[DFT-PBEsol] K2Ca2SbBi in P4mm, tetragonal: static dielectric constant = 14
[DFT-PBEsol] NaAg2BiCl6 in R3: static dielectric constant = 11
[DFT-PBEsol] Mg3BeSeTe3 in Pmm2, orthorhombic: static dielectric constant = 8
[DFT-PBEsol] KAgAlGaS4 in I-4, tetragonal: static dielectric constant = 8